Calculated properties

We ran r2SCAN on As$_4$CaNiPdSr (space group P1, no. 1) and found that its d$_{max}$ from Ca to its first coordination shell is 3.500 angstrom.
When BaBi$_4$CaSr$_2$Zn$_2$ (space group Cm, no. 8) (biaxially strained by +3% in the (001) plane) is calculated with r2SCAN, the d$_{max}$ from Ca to its first coordination shell is 3.447 angstrom and the (001) out-of-plane strain is -3.244 %.
When Ca$_2$Ga$_4$Na (space group Immm, no. 71) (biaxially strained by -0.75% in the (100) plane) is calculated with r2SCAN, the d$_{max}$ from Ca to its first coordination shell is 3.992 angstrom and the (100) out-of-plane strain is 1.344 %.
When AuCa$_2$Pt (space group Amm2, no. 38) (+2.4% strain applied along the [100] axis) is calculated with r2SCAN, the d$_{max}$ from Ca to its first coordination shell is 3.087 angstrom and the mean transverse strain ε$_{trans}$ is -0.906 %.